MnCoSb2As2 [Pm], at 12 GPa by PBE → net magnetic moment 0.12 μB per atom
CoPt$_{3}$AgCd$_{3}$ [#99], on the lattice of CoAu3AgCd3 by r2SCAN → net magnetic moment 0.27 μB per atom